LAK on r2SCAN geometries gives the 60 Zn atoms in amorphous In-Zn-O with In:Zn = 1:5 (defect-free, melt-quenched sample 1) (remark: such values missed their lab check; a learned potential made the glass) a mean size of the quadrupole coupling C_Q of ⁶⁷Zn (over all) of 20.6 MHz, a mean size of the quadrupole coupling C_Q of ⁶⁷Zn (over the 53 bonded to 4 O) of 21.0 MHz and a mean size of the quadrupole coupling C_Q of ⁶⁷Zn (over the 7 bonded to 5 O) of 17.8 MHz.
HSE06 on r2SCAN geometries predicts that the 12 Zn atoms in amorphous In-Ga-Zn oxide (In:Ga:Zn = 2:3:1) (defect-free, quenched sample 2) (remark: such values missed their lab check; a learned potential made the glass) has a mean size of the quadrupole coupling C_Q of ⁶⁷Zn (over all) of 22.3 MHz, a mean size of the quadrupole coupling C_Q of ⁶⁷Zn (over the 9 bonded to 4 O) of 21.0 MHz and a mean size of the quadrupole coupling C_Q of ⁶⁷Zn (over the 3 bonded to 5 O) of 26.4 MHz.
LAK on r2SCAN geometries predicts that the 54 Zn atoms in amorphous In-Zn-O with In:Zn = 1:3 (defect-free, melt-quenched sample 2) (remark: such values missed their lab check; a learned potential made the glass) has a mean size of the quadrupole coupling C_Q of ⁶⁷Zn (over all) of 20.1 MHz, a mean size of the quadrupole coupling C_Q of ⁶⁷Zn (over the 38 bonded to 4 O) of 19.5 MHz and a mean size of the quadrupole coupling C_Q of ⁶⁷Zn (over the 15 bonded to 5 O) of 19.8 MHz.
HSE06 on r2SCAN geometries gives the 14 Zn atoms in amorphous indium gallium zinc oxide with an atomic ratio of In:Ga:Zn = 2:2:1 (defect-free, melt-quenched sample 5) (remark: such values missed their lab check; a learned potential made the glass) a mean size of the quadrupole coupling C_Q of ⁶⁷Zn (over all) of 17.6 MHz and a mean size of the quadrupole coupling C_Q of ⁶⁷Zn (over the 12 bonded to 4 O) of 18.5 MHz.
HSE06 on r2SCAN geometries gives the 24 Zn atoms in amorphous indium gallium zinc oxide with an atomic ratio of In:Ga:Zn = 3:1:2 (defect-free, melt-quenched sample 3) (remark: such values missed their lab check; a learned potential made the glass) a mean size of the quadrupole coupling C_Q of ⁶⁷Zn (over all) of 24.6 MHz, a mean size of the quadrupole coupling C_Q of ⁶⁷Zn (over the 18 bonded to 4 O) of 24.6 MHz and a mean size of the quadrupole coupling C_Q of ⁶⁷Zn (over the 5 bonded to 5 O) of 19.9 MHz.
HSE06 on r2SCAN geometries predicts that the 18 Zn atoms in amorphous indium gallium zinc oxide with an atomic ratio of In:Ga:Zn = 1:2:1 (defect-free, melt-quenched sample 1) (remark: such values missed their lab check; a learned potential made the glass) has a mean size of the quadrupole coupling C_Q of ⁶⁷Zn (over all) of 25.6 MHz, a mean size of the quadrupole coupling C_Q of ⁶⁷Zn (over the 12 bonded to 4 O) of 26.3 MHz and a mean size of the quadrupole coupling C_Q of ⁶⁷Zn (over the 6 bonded to 5 O) of 24.2 MHz.
HSE06 on r2SCAN geometries predicts that the 36 Zn atoms in amorphous In-Ga-Zn oxide (In:Ga:Zn = 1:1:2) (defect-free, quenched sample 4) (remark: such values missed their lab check; a learned potential made the glass) has a mean size of the quadrupole coupling C_Q of ⁶⁷Zn (over all) of 23.2 MHz, a mean size of the quadrupole coupling C_Q of ⁶⁷Zn (over the 25 bonded to 4 O) of 23.0 MHz and a mean size of the quadrupole coupling C_Q of ⁶⁷Zn (over the 9 bonded to 5 O) of 18.0 MHz.
r2SCAN with semicore states predicts that the 18 Zn atoms in amorphous indium gallium zinc oxide with an atomic ratio of In:Ga:Zn = 2:1:1 (defect-free, melt-quenched sample 2) (remark: such values missed their lab check; a learned potential made the glass) has a mean size of the quadrupole coupling C_Q of ⁶⁷Zn (over all) of 25.1 MHz and a mean size of the quadrupole coupling C_Q of ⁶⁷Zn (over the 13 bonded to 4 O) of 23.9 MHz.
HSE06 on r2SCAN geometries gives the 48 Zn atoms in amorphous indium gallium zinc oxide with an atomic ratio of In:Ga:Zn = 1:1:4 (defect-free, melt-quenched sample 1) (remark: such values missed their lab check; a learned potential made the glass) a mean size of the quadrupole coupling C_Q of ⁶⁷Zn (over all) of 19.4 MHz, a mean size of the quadrupole coupling C_Q of ⁶⁷Zn (over the 38 bonded to 4 O) of 19.3 MHz and a mean size of the quadrupole coupling C_Q of ⁶⁷Zn (over the 9 bonded to 5 O) of 16.7 MHz.
LAK on r2SCAN geometries gives amorphous In-Ga-Zn oxide (In:Ga:Zn = 10:1:1) (defect-free) (remark: such values missed their lab check; a learned potential made the glass) a mean size of the quadrupole coupling C_Q of ⁶⁷Zn (highest of 4 quenched samples) of 26.5 MHz, a scatter (1σ) of the mean size of the quadrupole coupling C_Q of ⁶⁷Zn (over 4 quenched samples) of 4.5 MHz, a mean size of the quadrupole coupling C_Q of ⁷¹Ga (mean over 4 quenched samples) of 13.8 MHz, a mean size of the quadrupole coupling C_Q of ⁷¹Ga (lowest of 4 quenched samples) of 11.9 MHz, a mean size of the quadrupole coupling C_Q of ⁷¹Ga (highest of 4 quenched samples) of 17.0 MHz and a scatter (1σ) of the mean size of the quadrupole coupling C_Q of ⁷¹Ga (over 4 quenched samples) of 2.2 MHz.
r2SCAN gives the 12 Zn atoms in amorphous indium gallium zinc oxide with an atomic ratio of In:Ga:Zn = 4:1:1 (defect-free, melt-quenched sample 4) (remark: such values missed their lab check; a learned potential made the glass) a mean size of the quadrupole coupling C_Q of ⁶⁷Zn (over all) of 21.8 MHz, a mean size of the quadrupole coupling C_Q of ⁶⁷Zn (over the 6 bonded to 4 O) of 23.7 MHz and a mean size of the quadrupole coupling C_Q of ⁶⁷Zn (over the 6 bonded to 5 O) of 19.9 MHz.
r2SCAN predicts that the 24 Zn atoms in amorphous InGaZnO4 of low density (5.53 g/cm³) (defect-free, quenched sample 4) (remark: such values missed their lab check; a learned potential made the glass) has a mean size of the quadrupole coupling C_Q of ⁶⁷Zn (over all) of 23.3 MHz and a mean size of the quadrupole coupling C_Q of ⁶⁷Zn (over the 22 bonded to 4 O) of 23.8 MHz.
r2SCAN predicts that the 12 Zn atoms in amorphous In-Ga-Zn oxide (In:Ga:Zn = 1:4:1) (defect-free, quenched sample 1) (remark: such values missed their lab check; a learned potential made the glass) has a mean size of the quadrupole coupling C_Q of ⁶⁷Zn (over all) of 22.9 MHz, a mean size of the quadrupole coupling C_Q of ⁶⁷Zn (over the 9 bonded to 4 O) of 25.6 MHz and a mean size of the quadrupole coupling C_Q of ⁶⁷Zn (over the 3 bonded to 5 O) of 14.9 MHz.
r2SCAN with semicore states gives the 14 Zn atoms in amorphous indium gallium zinc oxide with an atomic ratio of In:Ga:Zn = 3:1:1 (defect-free, melt-quenched sample 1) (remark: such values missed their lab check; a learned potential made the glass) a mean size of the quadrupole coupling C_Q of ⁶⁷Zn (over all) of 23.1 MHz, a mean size of the quadrupole coupling C_Q of ⁶⁷Zn (over the 10 bonded to 4 O) of 20.7 MHz and a mean size of the quadrupole coupling C_Q of ⁶⁷Zn (over the 3 bonded to 5 O) of 23.4 MHz.
r2SCAN with semicore states gives the 24 Zn atoms in amorphous indium gallium zinc oxide with an atomic ratio of In:Ga:Zn = 5:1:3 (defect-free, melt-quenched sample 4) (remark: such values missed their lab check; a learned potential made the glass) a mean size of the quadrupole coupling C_Q of ⁶⁷Zn (over all) of 22.6 MHz, a mean size of the quadrupole coupling C_Q of ⁶⁷Zn (over the 21 bonded to 4 O) of 22.4 MHz and a mean size of the quadrupole coupling C_Q of ⁶⁷Zn (over the 3 bonded to 5 O) of 23.9 MHz.
LAK on r2SCAN geometries gives the 24 Zn atoms in amorphous Ga-Zn-O with Ga:Zn = 2:1 (defect-free, melt-quenched sample 1) (remark: such values missed their lab check; a learned potential made the glass) a mean size of the quadrupole coupling C_Q of ⁶⁷Zn (over all) of 22.2 MHz, a mean size of the quadrupole coupling C_Q of ⁶⁷Zn (over the 18 bonded to 4 O) of 21.3 MHz and a mean size of the quadrupole coupling C_Q of ⁶⁷Zn (over the 4 bonded to 5 O) of 21.0 MHz.
LAK on r2SCAN geometries predicts that the 48 Zn atoms in amorphous In-Zn oxide (In:Zn = 1:2) (defect-free, quenched sample 2) (remark: such values missed their lab check; a learned potential made the glass) has a mean size of the quadrupole coupling C_Q of ⁶⁷Zn (over all) of 22.5 MHz, a mean size of the quadrupole coupling C_Q of ⁶⁷Zn (over the 39 bonded to 4 O) of 22.6 MHz and a mean size of the quadrupole coupling C_Q of ⁶⁷Zn (over the 7 bonded to 5 O) of 13.7 MHz.
r2SCAN with semicore states gives the 24 Zn atoms in amorphous In-Ga-Zn oxide (In:Ga:Zn = 4:2:3) (defect-free, quenched sample 6) (remark: such values missed their lab check; a learned potential made the glass) a mean size of the quadrupole coupling C_Q of ⁶⁷Zn (over all) of 23.5 MHz, a mean size of the quadrupole coupling C_Q of ⁶⁷Zn (over the 18 bonded to 4 O) of 24.2 MHz and a mean size of the quadrupole coupling C_Q of ⁶⁷Zn (over the 6 bonded to 5 O) of 21.6 MHz.
r2SCAN predicts that the 42 Zn atoms in amorphous In-Ga-Zn oxide (In:Ga:Zn = 1:3:6) (defect-free, quenched sample 1) (remark: such values missed their lab check; a learned potential made the glass) has a mean size of the quadrupole coupling C_Q of ⁶⁷Zn (over all) of 22.4 MHz, a mean size of the quadrupole coupling C_Q of ⁶⁷Zn (over the 30 bonded to 4 O) of 22.0 MHz and a mean size of the quadrupole coupling C_Q of ⁶⁷Zn (over the 10 bonded to 5 O) of 17.9 MHz.